Calculated properties

When an inhibitor layer of aniline (bound by aniline + F* → C6H6N* + HF) on amorphous SiO2 bearing 4.1 fluorine atoms per square nanometer (slab cell with a surface area of 1.45 nm²) is calculated with rev-vdW-DF2//r2SCAN+rVV10 (remark: r2SCAN+rVV10 missed its lab check on layers' densities and losses; one patch of a glass that a learned potential made; the full layer is unfavourable at 200 °C and 100 Pa; the slab has a lower form; this layer may not form), the saturated surface coverage, with filling stopped when sites run out or the energy gain per further molecule is more than 0.5 eV below that of the first is 3.4 molecules per nm².
When chlorine substituting for oxygen in amorphous InGaZnO4 with a low density of 5.53 g/cm³ (O site whose first shell was In at 2.14, 2.18, 2.25 and 2.26 Å, electron chemical potential at the CBM, atomic chemical potentials set by ½Cl2 and ½O2) is calculated with r²SCAN (remark: a learned potential made the glass; not checked against measurements; one site in one model; the ion has left its site, so it's more like an interstitial near a neutral vacancy; in a larger cell the conduction band may take its electrons), the defect formation energy, q = -1 is 1.73 eV.
When the reaction RuO4 → RuO3* + O* at a full inhibitor layer of 2,2,6,6-tetramethyl-3,5-heptanedione (enol) (bound by Hthd → C11H19O2* + ½ H2; 1.9 per nm²) on Ru(0001) (clean surface) (at a gas pressure of 10 Pa, in a 1.57 nm² simulation cell) is calculated with transition-state theory on r2SCAN+rVV10 (remark: not checked against measurements; from a constrained structure, not a true saddle; other bonds change too; the inhibitors move aside, over an unknown barrier; the top may be a constrained point on the way into the layer; with estimated vibrations), the log10 of the reverse rate constant in s⁻¹ at 250 °C is -34.9.
When the band of the O-H stretch of hydrogen-bonded OH bonded to two Hf (the higher in wavenumber of 2 such; one mode per cell) at the reacting site after the step O-H* + MoO2Cl2 → O-MoO2Cl* + HCl on hydroxyl-terminated monoclinic HfO2(-111) with 2.3 terminal and 2.3 bridged OH per nm² (A_cell = 1.3 nm²) is calculated with r2SCAN+rVV10 (remark: such values missed their lab check in r2SCAN+rVV10; the product may have lower forms; rough for a hydrogen-bonded group), the anharmonic wavenumber ν̃_anh (Morse approximation) is 3469 cm⁻¹.